Formula, Space group, Case, Theory, Remark, Result
Si–O bond cleavage in Si(OH)₃-OSiF₃ (a cluster model of SiO₂) by HF in aqueous solution, -, "microsolvated by 3 extra waters, 1 mol/L etchant, associative route", ωB97M-V/SMD//B3LYP-D4, this method missed its lab check, Gibbs free energy barrier at 25 °C (largest rise from the reactants or any preceding minimum) 40.9 kJ/mol; log10 of the Eyring rate constant per bond (s⁻¹) at 25 °C and 1 M etchant 5.6; base-10 logarithm of the second-order rate constant per bond in L/(mol·s) from the Eyring equation at 25 °C and infinite dilution 5.6
hydroxylated α-cristobalite SiO₂(101) surface with a single-silanol density of 4.9 OH/nm², -, "etch step (*O)3SiH + H2O(g) → (*O)2SiH(OH) + *OH (H2O breaking the Si-O back bond), A = 1.63 nm² per surface cell", ωB97M-V//r2SCAN+rVV10 with a CCSD(T) cluster correction, not checked against measurements, reactant adsorption energy before reaction (negative means binding) -0.62 eV; reaction energy from the separated reactants to the product 0.45 eV
low-density amorphous InGaZnO₄ (4.75 g/cm³), -, "In atom (neighbours O at 2.11, 2.14, 2.32, 2.43 and 2.56 Å; H at 1.79 Å; nearest metal Ga at 3.01 Å; 1.79 Å from the defect) at interstitial H (charge -1; as H on metal; nearest metals In at 1.8 Å, Ga at 2.8 Å, In at 3.1 Å, In at 3.1 Å and Zn at 3.2 Å)", r2SCAN, "such values missed their lab check, which had only other elements; a learned potential made the glass; usually not the lowest form at this charge", ¹¹⁵In nuclear quadrupole coupling constant (C_Q) 425 MHz; asymmetry parameter of the nuclear quadrupole interaction 0.79
MoF₆* + Si* → MoF₅* + SiF* on Mo(110) (10.7 Si/nm² precoverage), -, lateral cell area: 1.12 nm², harmonic transition-state theory on r2SCAN+rVV10//rev-vdW-DF2, "the same calculation in rev-vdW-DF2 missed its lab check on clean surfaces' barriers; the surface itself rearranges; an adsorbed state may be short-lived; only an estimate, as no saddle converged; may be too fast, as any rise to the separated fragments isn't counted; further bonds break past the saddle", log10 of the forward rate constant in site⁻¹ s⁻¹ at 200 °C and unit coverages 8.0; log10 of the forward rate constant in site⁻¹ s⁻¹ at 300 °C and unit coverages 8.8; log10 of the forward rate constant in site⁻¹ s⁻¹ at 400 °C and unit coverages 9.4
"initially bare Ru(0001), then modified (added Cl: 1.3 per nm²)", -, "recoil ejection of Cl from the surface, kick along the outward normal to the Cl atom, which has 3 Cl-Ru bonds to the surface and is outermost, 0.76 nm² cell at 0 K", r2SCAN molecular dynamics, not checked against measurements, "estimated residual outward kinetic energy of Cl after escape, for a recoil energy of 4.048 eV 0.11 eV; estimated residual outward kinetic energy of Cl after escape, for a recoil energy of 5.756 eV 1.83 eV"
supported Rh_6 cluster on 1L PtSe₂ (1T polytype), -, unreacted with the surface, HSE06+D3(BJ)//r2SCAN+rVV10, the same calculation in r2SCAN+rVV10 missed its lab check; rests on an intact structure that is metastable against reacting with the surface; the flat form isn't level, energy of the heaped or upright form less the flat-lying form -0.19 eV
B-O₅Ta₂, No. 15, "substitutional carbon on the oxygen site (C_{O}), site 8f (2 × Ta, mean bond length 1.92 Å)", r2SCAN, this charge state isn't settled, Bader charge on C for defect charge state q = +6 2.40 e; Bader charge on C for defect charge state q = +4 1.26 e; Bader charge on C for defect charge state q = +2 0.25 e; Bader charge on C for defect charge state q = +1 -0.10 e; Bader charge on C for defect charge state q = -2 -1.33 e
an isolated pair of neutral Rb and Xe atoms, -, "lowest electronic state found, head-on collision, by centre-of-mass energy", scalar-relativistic PBE0, not checked against measurements, distance of closest approach r0 at E = 1 eV 2.824 angstrom; distance of closest approach r0 at E = 3 eV 2.463 angstrom; distance of closest approach r0 at E = 10 eV 2.061 angstrom; distance of closest approach r0 at E = 30 eV 1.685 angstrom; distance of closest approach r0 at E = 100 eV 1.286 angstrom; distance of closest approach r0 at E = 300 eV 0.969 angstrom
borophosphosilicate glass with three B and two P to 14 Si (modelled as Si28B6P4O75), -, "one CO2 molecule, at one cell's bottleneck, in a ring of 5 Si, 1 B, 1 P and 7 O atoms, centred 2.19 Å from the nearest atom of the undisturbed glass, closest contact O to B 2.41 Å, at the transition state", r2SCAN+rVV10, the glass is a bond-switching model, net charge of the molecule from Bader analysis -0.03 e; maximum intramolecular bond distance 1.170 angstrom; max. glass-atom displacement 0.40 angstrom; ΔE_strain of the amorphous host 0.31 eV
"vertical heterostructure of WS₂, MoS₂ and WS₂ monolayers stacked AbA CaC AbA from the bottom up", -, "stacking sequence read from the bottom up, capital letters denote anions, lattice-matched by strain", HSE06 on r2SCAN+rVV10 geometries, not checked against measurements, theoretical bandgap energy 1.49 eV
Si, -, "substitutional zinc paired with the vacancy (Zn_{Si}–V_{Si}), charge -2, spin 1, about C3v symmetry, nucleus: Si with 3 Si at 2.33 to 2.36 Å and 1 Zn at 2.38 Å, 4.33 Å from the atom with the most spin, mean of 3 alike", r2SCAN on HSE06 geometries, -, spin-up minus spin-down electron count in the atom's Voronoi cell 0.032 electrons
amorphous GeS2, -, "reaction Ge-S + H2O → Ge-OH + H-S of one molecule with one Ge-S bond, lowest found in a search over such bonds", r2SCAN+rVV10, "barely checked against measurements; a learned potential made the glass; probably about 0.2 eV too low, to judge by coupled cluster on molecules; the attacked bond doesn't fully break", TS energy (relative to the isolated molecule and bare glass) -0.29 eV